Simulation summary

scandium aluminum chloride (ScAlCl$_6$) [R3, No. 146] by rev-vdW-DF2 => calculated minimum vertical band gap 3.735 eV
lanthanum palladium oxide (La$_2$PdO$_2$) [I4/mmm, No. 139], (100)-oriented surface, thickness t = 7.9 Å by r2SCAN+D3(BJ)-ATM => calculated minimum vertical band gap 0.688 eV
GaSiO3 [P-31m], (10-11) surface, 10.1 Å film by HSEsol => calculated minimum vertical band gap 4.708 eV
trigonal Li$_2$ZrF$_6$, (10-11)-oriented surface, thickness t = 12.6 Å by HISS => calculated minimum vertical band gap 9.810 eV
tungsten nitride (WN$_2$) [P6$_4$22, No. 181], (10-11)-oriented surface, thickness t = 11.9 Å by hybrid DFT (HSE06) => calculated minimum vertical band gap 0.565 eV
CaBi2O4 [C2/m], (001) surface, 6.1 Å film by HSE03 => calculated minimum vertical band gap 3.479 eV
ordered Mg$_{0.5}$Zn$_{0.5}$S [Pnma, No. 62], (010)-oriented surface, thickness t = 5.5 Å by hybrid DFT (HSE06) => calculated minimum vertical band gap 3.066 eV
indium gallium antimonide (InGa$_2$Sb$_3$) [Cmc2$_1$, No. 36], (110)-oriented surface, thickness t = 13.0 Å by HISS+SOC => calculated minimum vertical band gap 1.373 eV
FrZnBi intermetallic [P-6m2, No. 187], (11-20)-oriented surface, thickness t = 7.0 Å by hybrid DFT (HSE06) => calculated minimum vertical band gap 1.155 eV
CaSb$_2$F$_{12}$ [P-1, No. 2], atomically thin sheet, layer count 2 by r2SCAN+D3(BJ) => calculated minimum vertical band gap 6.088 eV
ZrP$_2$O$_6$F$_2$ [P-3m1, No. 164], atomically thin sheet, 1-layer by vdW-DF2 => calculated minimum vertical band gap 3.935 eV
rock-salt GaN [Fm-3m, No. 225], (110)-oriented surface, thickness t = 13.4 Å by hybrid DFT (HSE06) => calculated minimum vertical band gap 1.040 eV; vs measured: bulk GaN (2H, P63mc): band gap = 3.39 eV (direct)
calcium titanium tungsten oxide (CaTi$_2$WO$_8$) [C2/m, No. 12], (100)-oriented surface, thickness t = 7.0 Å by hybrid DFT (HSE06) => calculated minimum vertical band gap 4.612 eV
LaSbO$_4$ [C2/c, No. 15] by HISS => calculated minimum vertical band gap 5.188 eV
SrThBr6 [Pmma], sheet, 1 layer by HSE06+D3(BJ) => calculated minimum vertical band gap 3.816 eV, directionally averaged hole effective mass (harmonic mean) 0.942 m0
ordered Mg$_{0.2}$Cd$_{0.8}$Te [R3m, No. 160], (11-20)-oriented surface, thickness t = 9.2 Å by HISS => calculated minimum vertical band gap 2.686 eV
ordered InP$_{0.5}$As$_{0.5}$ [Pmn2$_1$, No. 31], (100)-oriented surface, thickness t = 10.6 Å by hybrid DFT (HSE06) => calculated minimum vertical band gap 1.527 eV
SrHOBr [C2/m], (010) surface, 8.5 Å film by HISS => calculated minimum vertical band gap 6.125 eV
cesium ytterbium sulfide (CsYbS$_2$) [R-3m, No. 166] by hybrid DFT (HSE06) (remark: 4f levels left out) => calculated minimum vertical band gap 3.752 eV
Ag$_3$BrI$_2$ [Imm2, No. 44], (010)-oriented surface, thickness t = 6.7 Å by hybrid DFT (HSE06) (remark: doubtful) => calculated minimum vertical band gap 3.108 eV
rhombohedral KO$_3$I, (11-20)-oriented surface, thickness t = 6.2 Å by HSE06@PBE => calculated minimum vertical band gap 4.776 eV; vs measured: bulk KO3I (P1): optical gap = 4.02 eV (single crystal, 298 K, optical absorption edge)
magnesium tungsten oxide (Mg$_3$WO$_6$) [P2$_1$/c, No. 14], (001)-oriented surface, thickness t = 11.3 Å by N12-SX => calculated minimum vertical band gap 4.838 eV
YSeF [P4/nmm, No. 129], (101)-oriented surface, thickness t = 10.1 Å by DFT (PBEsol) => calculated minimum vertical band gap 1.365 eV
CdZn4Te5 [Cm], (010) surface, 8.7 Å film by hybrid DFT (HSE06) => calculated minimum vertical band gap 2.554 eV